Calculated properties

Q: What does PET-MAD-S 1.6 (machine-learned potential) give for SnGeSeTe (R3m, rhombohedral)?
A: The ΔE relative to the R3̄m ordered structure (25% unlike pairs) is -25.65 meV atom⁻¹.